{"formula": "tetragonal BaMgPtGe2", "sg": "I-4m2, No. 119", "case": "(100) face, 4.4 Å thick", "xc": "HSE03", "remark": "doubtful", "DOS within ~0.2 eV of EF [states/eV per atom]": 0.424}
{"formula": "tetragonal IrCoAl2", "sg": "P4/mmm, No. 123", "case": "(110) face, 6.2 Å thick", "xc": "GGA-PBEsol", "DOS within ~0.2 eV of EF [states/eV per atom]": 0.739, "largest single-site spin moment (m_max) [Bohr magnetons]": 0.000}
{"formula": "Ba3Au4Cu2", "sg": "C2/m", "case": "(001) surface, 8.7 Å film", "xc": "HSE", "remark": "doubtful", "DOS within ~0.2 eV of EF [states/eV per atom]": 0.287}
{"formula": "Sc5Ni4Zn", "sg": "P4/mmm", "case": "(110) surface, 4.5 Å film", "xc": "HSE", "DOS within ~0.2 eV of EF [states/eV per atom]": 0.607}
{"formula": "rhombohedral Co4Pd", "sg": "R-3m, No. 166", "case": "(11-20) face, 6.3 Å thick", "xc": "GGA-PBEsol", "DOS within ~0.2 eV of EF [states/eV per atom]": 1.102, "DOS spin polarization near EF [%]": -69.81, "largest single-site spin moment (m_max) [Bohr magnetons]": 1.946}
{"formula": "tetragonal Ni5GaSe2", "sg": "I4/mmm, No. 139", "xc": "HSE", "DOS within ~0.2 eV of EF [states/eV per atom]": 0.320}
{"formula": "rhombohedral La2CuSi", "sg": "R3m, No. 160", "case": "(11-20) face, 8.4 Å thick", "xc": "GGA-PBEsol", "DOS within ~0.2 eV of EF [states/eV per atom]": 0.734}
{"formula": "tetragonal Ca3Pd2Ag", "sg": "P4/mmm, No. 123", "xc": "GGA-PBEsol", "DOS within ~0.2 eV of EF [states/eV per atom]": 0.379}
{"formula": "tetragonal VRu4Ge3", "sg": "I4/mmm, No. 139", "case": "(100) face, 10.6 Å thick", "xc": "GGA-PBEsol", "remark": "doubtful", "DOS within ~0.2 eV of EF [states/eV per atom]": 0.433, "DOS spin polarization near EF [%]": 4.92}
{"formula": "orthorhombic WMoGeSi3", "sg": "Cmcm, No. 63", "case": "(010) face, 4.0 Å thick", "xc": "GAM", "DOS within ~0.2 eV of EF [states/eV per atom]": 0.972}
{"formula": "tetragonal AuCu2", "sg": "I4_1/amd, No. 141", "case": "(001) face, 17.2 Å thick", "xc": "HSE", "remark": "doubtful", "DOS within ~0.2 eV of EF [states/eV per atom]": 0.292}
{"formula": "monoclinic IrCu", "sg": "C2/m, No. 12", "xc": "MS-B86bl", "DOS within ~0.2 eV of EF [states/eV per atom]": 1.077}
{"formula": "IrIn2O6", "sg": "Pnnm", "case": "(001) surface, 13.1 Å film", "xc": "optB88-vdW", "DOS within ~0.2 eV of EF [states/eV per atom]": 0.541}
{"formula": "tetragonal TaPd8", "sg": "I4/mmm, No. 139", "case": "(100) face, 4.1 Å thick", "xc": "BLYP", "DOS within ~0.2 eV of EF [states/eV per atom]": 1.234}
{"formula": "tetragonal TiCuGeSi", "sg": "P4/nmm, No. 129", "case": "(100) face, 5.4 Å thick", "xc": "r2SCAN+rVV10", "DOS within ~0.2 eV of EF [states/eV per atom]": 0.613}
{"formula": "tetragonal Y5PdIn4", "sg": "P4/mmm, No. 123", "case": "(110) face, 5.0 Å thick", "xc": "r²SCAN", "DOS within ~0.2 eV of EF [states/eV per atom]": 0.863}
{"formula": "trigonal PdAuNiSn2", "sg": "P3m1, No. 156", "case": "(11-20) face, 8.7 Å thick", "xc": "GGA-PBEsol", "DOS within ~0.2 eV of EF [states/eV per atom]": 0.510}
{"formula": "PdCuGa", "case": "(100) film, about 8 Å thick", "xc": "vdW-DF3-opt2", "DOS within ~0.2 eV of EF [states/eV per atom]": 0.503}
{"formula": "monoclinic Ba3Cu2Si4", "sg": "C2/m, No. 12", "case": "(110) face, 7.7 Å thick", "xc": "LDA", "DOS within ~0.2 eV of EF [states/eV per atom]": 0.676}
{"formula": "trigonal RbMnVBr6", "sg": "P312, No. 149", "xc": "GGA-PBEsol", "DOS within ~0.2 eV of EF [states/eV per atom]": 0.764, "DOS spin polarization near EF [%]": 100, "GH [GPa]": 6.94, "Hill Young's modulus EH [GPa]": 18.18, "C11 [GPa]": 33.92, "C12 [GPa]": 13.87}
{"formula": "tetragonal CuInSn2", "sg": "P4/mmm, No. 123", "case": "(110) face, 4.5 Å thick", "xc": "AM05", "remark": "doubtful", "DOS within ~0.2 eV of EF [states/eV per atom]": 0.552}
{"formula": "hexagonal HfPdNiAl", "sg": "P-6m2, No. 187", "case": "(11-20) face, 10.4 Å thick", "xc": "HSE", "DOS within ~0.2 eV of EF [states/eV per atom]": 0.406}
{"formula": "hexagonal niobium digermanide (NbGe2)", "sg": "P6_422, No. 181", "case": "(0001) face, 13.5 Å thick", "xc": "HSE12", "DOS within ~0.2 eV of EF [states/eV per atom]": 0.519}
{"formula": "WPt2", "case": "slab model of the (010) surface, roughly 8 Å in thickness, outermost Pt sites occupied by Ir", "xc": "r²SCAN", "DOS within ~0.2 eV of EF [states/eV per atom]": 1.107}
{"formula": "tetragonal BaPt2Zn2", "sg": "I4/mmm, No. 139", "xc": "HSE12s", "DOS within ~0.2 eV of EF [states/eV per atom]": 0.282}
{"formula": "trigonal Pt2PdNi3", "sg": "P3m1, No. 156", "case": "(11-20) face, 8.0 Å thick", "xc": "GGA-PBEsol", "DOS within ~0.2 eV of EF [states/eV per atom]": 1.729, "DOS spin polarization near EF [%]": -60.19, "largest single-site spin moment (m_max) [Bohr magnetons]": 0.938}
{"formula": "rhombohedral TaV3Te8", "sg": "R-3m, No. 166", "case": "atomically thin sheet, 2 layers thick", "xc": "r2SCAN+D3(BJ)", "DOS within ~0.2 eV of EF [states/eV per atom]": 0.407, "DOS spin polarization near EF [%]": 50.91, "largest single-site spin moment (m_max) [Bohr magnetons]": 1.752}
{"formula": "trigonal HfTi2MoN4", "sg": "P-3m1, No. 164", "case": "(11-20) face, 7.3 Å thick", "xc": "r2SCAN+SOC", "DOS within ~0.2 eV of EF [states/eV per atom]": 0.458}
{"formula": "Hf2TaAu", "sg": "P4/mmm", "case": "(110) surface, 11.8 Å film", "xc": "r²SCAN", "DOS within ~0.2 eV of EF [states/eV per atom]": 0.822}
{"formula": "Fe3Si4", "sg": "C2/m", "case": "(001) surface, 4.4 Å film", "xc": "HSE", "DOS within ~0.2 eV of EF [states/eV per atom]": 0.246, "DOS spin polarization near EF [%]": -4.60, "largest single-site spin moment (m_max) [Bohr magnetons]": 2.377}
{"formula": "hexagonal Y3NiGa3Si2", "sg": "P-62m, No. 189", "case": "(10-10) face, 17.6 Å thick", "xc": "HSE", "DOS within ~0.2 eV of EF [states/eV per atom]": 0.345}
{"formula": "BaAuSn3", "sg": "I4mm", "case": "(100) surface, 7.5 Å film", "xc": "GGA-PBEsol", "remark": "doubtful", "DOS within ~0.2 eV of EF [states/eV per atom]": 0.557}